Compound & Case & Functional & Remark & Result \\
\hline
amorphous-phase SrTiO3 & reaction Ti-O + H2 → Ti-H + H-O of one molecule with one Ti-O bond, at one 1.84 Å bond picked for a low product, with the attacked Ti bonded to 5 O, and the leaving O to 1 Ti and 4 Sr at angles of 89°, 95°, 105° and 159° to the bond, with the molecule beside it, before it reacts & r²SCAN+rVV10 & a learned potential made the glass; other bonds change too & Bader charge on the attacked Ti atom 2.22 e; partial charge (Bader) on the leaving O -1.32 e; Bader charge q of the attacking H from the incoming molecule -0.06 e; AIM charge on the hydrogen atom being transferred 0.02 e \\
amorphous-phase TiSi2O6 & reaction Ti-O + NH3 → Ti-NH2 + H-O of one molecule with one Ti-O bond, at one 1.82 Å bond picked for a low transition state, with the attacked Ti bonded to 6 O, and the leaving O to 1 Si and 1 Ti at an angle of 140° to the bond, with the molecule beside it, before it reacts & r²SCAN+rVV10 & a learned potential made the glass; other bonds change too & Bader charge on the attacked Ti atom 2.28 e; partial charge (Bader) on the leaving O -1.40 e; net Bader charge on the reacting molecule's N -1.26 e; AIM charge on the hydrogen atom being transferred 0.46 e \\